Computed values

compound	space group	system	method	remark	¹H isotropic hyperfine coupling constant [MHz]	¹H anisotropic hyperfine constant b (A∥ = a + 2b) [MHz]	Voronoi spin population of the atom [electrons]
β-Si3N4	P63/m	Si on N's site next to interstitial H, charge +1, spin 1/2, on the N site with 3 Si at a mean 1.74 Å, about Cs symmetry, nucleus: H with 1 Si at 1.47 Å, part of the defect, 1.47 Å from the atom with the most spin	r2SCAN on HSE06 geometries	this charge is never the stable one	-14.9	3.76	0.001
ferroelectric orthorhombic HfO2	-	complex of the O self-interstitial and a H interstitial defect (O_i–H_i), charge 0, spin 1/2, about C1 symmetry, nucleus: H with 1 O at 0.99 Å and 1 Hf at 2.26 Å, part of the defect, 3.2 Å from the atom with the most spin	DD-PBE0 on HSE06 geometries	this charge is never the stable one; the electron may be partly the host's own	4.23	2.23	0.003
α-quartz O2Si	-	complex of a H interstitial defect and an O vacancy defect (H_i–Vac_O), charge 0, spin 1/2, about C1 symmetry, nucleus: H with 1 Si at 1.45 Å, part of the defect, 2.79 Å from the atom with the most spin	PBEsol on HSE06 geometries	this charge is never the stable one	1.63	1.51	0.002
h-BN	-	complex of a H interstitial defect and a H interstitial defect (H_i–H_i), at the measured lattice, charge +1, spin 1/2, about Cs symmetry, nucleus: H with 1 N at 1.03 Å, part of the defect, 3.1 Å from the atom with the most spin	PBEsol on HSE06 geometries	this charge is never the stable one	21.4	1.82	0.013